Within HSE06, Hf2Ti2SSe7 [P3m1] (remark: doubtful: it includes the strain energy of another functional's geometry) is found to have an enthalpy of formation of -1.42 eV/atom.